{"compound": "H-Si(110) with one Si-H bond on each topmost Si atom", "system": "recoil ejection of H from the surface, PKA: outermost H, H-Si bonds to the surface: 1, recoil energy 4.133 eV at polar angle 50° from the outward normal, random unblocked azimuth, 1.25 nm² cell, 0 K, single MD trajectory", "method": "r²SCAN molecular dynamics", "force on H at 3.42 fs (positive back toward the surface) [eV/Å]": 2.38, "force on H at 10.81 fs (positive back toward the surface) [eV/Å]": 0.38, "force on H at 30.18 fs (positive back toward the surface) [eV/Å]": 0.01, "force on H at 50.49 fs (positive back toward the surface) [eV/Å]": 0.02, "force on H at 79.04 fs (positive back toward the surface) [eV/Å]": 0.03}